An ordered monolayer of the alkyne C14H26 (C-H* + R-C≡CH → C-CH=CHR*, R = dodecyl) on diamond(111):H at full coverage (one H per topmost C atom) (3.65 molecules per square nanometre, with 1 in the computational cell) was studied in rev-vdW-DF2 (remark: this kind of calculation missed its lab check; such tilts were far too large), where its chain tilt angle from the surface normal equals 50 deg.
The etch step (*Si)2(*SiF)Si• + SF4(g) → (*Si)2(*SiF)SiF + SF3(g) (the dangling bond taking F from SF4) on (100) silicon with a 2×1 dimer reconstruction and every dimer atom singly F-terminated (1.18 nm² supercell) was studied in HSE06-D3(BJ)//r²SCAN+rVV10 with a CCSD(T) cluster correction (remark: not checked against measurements; a structure isn't fully relaxed), where its ΔE_rxn with reactants and products at infinite separation equals -1.60 eV and its E_des of the gaseous product equals 0.13 eV.
Within r²SCAN ΔSCF, an In atom (with a share of the trapped electrons; neighbours O at 2.10, 2.14 and 2.22 Å; nearest metal In at 2.98 Å; 3.08 Å from the defect) at interstitial H (charge -1; as a hydroxyl; nearest metals In at 2.6 Å, In at 2.6 Å, In at 2.6 Å, Ga at 2.7 Å and Zn at 2.9 Å) in amorphous oxide with a metal composition of In:Ga:Zn = 5:1:6 (remark: not checked against measurements; a learned potential made the glass; it may ionize in a larger cell; metals trap two of the electrons, and in HSE06 such forms are almost never as stable as charge +1; includes a lasting rearrangement of the glass; without the cell's charged background, about 0.2 eV higher per unit of positive charge) is found to have an EB(In 3d) − ⟨EB(In 3d, defect-free film)⟩ of -0.65 eV.
the TS geometry for migration of atomic nitrogen into Ru(101̄1) (10.6 at./nm² of adsorbed N (7 per simulation cell), path linking the weakest-bound atom's most stable surface and subsurface (to 2.15 Å depth) sites, others as surface spectators) was studied in rev-vdW-DF2 (remark: the highest saddle may be that of a move along the surface), where its height h of N above the top atoms of the bare surface equals 0.35 Å, its r(N–nearest Ru) equals 1.90 Å, its shortest distance from this nitrogen atom to another nitrogen atom of the layer equals 2.36 Å and its atoms-in-molecules (AIM) charge of nitrogen equals -0.90 e.
Within DFT-r2SCAN, Co diffusion along the Σ3(111)[11̄0] symmetric tilt GB in fcc Cu (remark: this method missed its lab check) is found to have a migration energy of the Co–vacancy pair on Cu sites along [11̄0] of 0.83 eV and a migration energy of the Co–vacancy pair on Cu sites along [112̄] of 0.83 eV.
V_O near the SiO₂/GaN(11̄00) interface (d = 2.3 Å from interface 1 into a-SiO₂, local coordination 2 × Si) was studied in DFT-r2SCAN (remark: one site in one model; a metastable level in HSE06; the same calculation in HSE06 missed its lab check), where its (+2/+1) charge transition level above the VBM of GaN equals 1.25 eV and its (+1/0) charge transition level above the VBM of GaN equals 0.43 eV.
ligand loss from adsorbed Al(N(CH₃)₂)3I to adsorbed Al(N(CH₃)₂)2I plus adsorbed N(CH₃)₂ on D0₂₃ ZrAl₃(110) with Al termination was studied in harmonic transition-state theory on RPBE//rev-vdW-DF2, where its log10 of the forward rate coefficient in s⁻¹ at 200 °C equals 4.9, its log10 of the forward rate coefficient in s⁻¹ at 300 °C equals 6.1, its log10 of the forward rate coefficient in s⁻¹ at 400 °C equals 6.9 and its log10 of the reverse rate constant in s⁻¹ at 300 °C, per site at unit coverages equals -3.4.
Within optB86b-vdW on r²SCAN geometries, vacancy-assisted Rh migration in Si₂Zr (Cmcm) (substitutional on the Si site, bound to V_Si, lattice parameters c < a < b, chemical-potential bounds set by elemental phases or spontaneous vacancies, no competing compounds) (remark: the same calculation in r2SCAN missed its lab check; diffusion in real samples may be far faster) is found to have a Zr-rich activation energy for diffusion via equilibrium vacancies of 1.63 eV and a Si-rich activation energy for diffusion via equilibrium vacancies of 2.63 eV.